Within DFT-r2SCAN, Na2CdPb (space group F-43m) is found to have an energy of formation of -0.23 eV per atom.